When rock-salt VN in Fm-3m, No. 225 is calculated with PBEsol, the density of states within about 0.2 eV of the Fermi level is 0.824 states/eV per atom and the mean Fermi velocity is 4.503 10⁵ m/s.

When PtAg in P-6m2 (+1.5% uniaxial strain along [0001]) is calculated with AM05, the density of states within about 0.2 eV of the Fermi level is 0.387 states/eV per atom, the mean Fermi velocity is 8.804 10⁵ m/s, the energy relative to the unstrained cell is 2.429 meV/atom and the uniaxial stress, positive in tension is 3.631 GPa.